CaTcF6 (R-3) (-3% biaxial strain in the (0001) plane) was studied in GGA-PBEsol, where its calculated band gap equals 0.00 eV.

Within GGA-PBEsol, rhombohedral manganese chromium gallium sulfide Mn2Cr3GaS8 (R-3m) (remark: not the ground state) is found to have a cell length a of 7.061 Å, a lattice parameter c of 17.38 Å, a ρ of 3.930 g cm⁻³ and a ⟨dNN⟩ of 2.357 Å.

Within HSE, Mo3Nb7 (C2/m) (on the lattice of Ta3Nb7) is found to have a calculated band gap of 0.00 eV.

VSn2Pt2Te10 (P-3m1) was studied in TASK, where its average DOS within approximately ±0.4 eV of the Fermi level equals 0.469 states/eV per atom, its degree of spin polarisation around EF equals 28.14 % and its largest atomic spin magnetic moment equals 2.355 Bohr magnetons.

hexagonal K-Cu compound K2Cu (P6/mmm) was studied in r²SCAN, where its cell length a equals 5.747 Å, its lattice parameter c equals 3.767 Å, its ρ equals 2.184 g cm⁻³ and its ⟨dNN⟩ equals 3.468 Å.

CuAl2-type FeGe2 was studied in r²SCAN, where its formation energy from the elements equals 0.12 eV per atom.

Within GGA-PBEsol, tetragonal sodium mercury tin selenide Na2HgSnSe4 (I-42m) is found to have an elastic constant C33 of 73.28 GPa, an elastic constant C44 of 8.45 GPa and a Hill-averaged Poisson ratio of 0.334.

orthorhombic ordered W0.5Mo0.5Te2 (Amm2) was studied in rev-vdW-DF2, where its calculated minimum direct band gap equals 1.009 eV.